| formula | case | method | remark | result |
|---|---|---|---|---|
| the reaction cyclo[CCHCH(O)CHCHCH]* → cyclo[CCCH(O)CHCHCH]* + H* on Mo(321) | - | harmonic transition-state theory on r²SCAN+rVV10//rev-vdW-DF2 | the same calculation in rev-vdW-DF2 missed its lab check on barriers | log10 k_fwd (s⁻¹) at 200 °C 12.3; log10 k_fwd (s⁻¹) at 300 °C 12.5; log10 k_fwd (s⁻¹) at 400 °C 12.7; log10 of the reverse reaction rate per site in s⁻¹ at unit coverages and 300 °C 2.7 |
| reaction Ru(acac)2(CO)2* + H* → Ru(acac)(CO)2* + Hacac* on Ru(0001) | Hacac: acetylacetone (enol), acac: acetylacetonate | harmonic transition-state theory on RPBE//rev-vdW-DF2 | a lower path, on which other bonds change too, may exist; only an estimate, as no saddle converged | log10 of the forward rate coefficient in s⁻¹ per surface site at 200 °C, for unit coverages of the reactants 4.5; log10 of the forward rate coefficient in s⁻¹ per surface site at 300 °C, for unit coverages of the reactants 6.3; log10 of the forward rate coefficient in s⁻¹ per surface site at 400 °C, for unit coverages of the reactants 7.5; log10 of the reverse reaction rate per site in s⁻¹ at unit coverages and 300 °C 4.6 |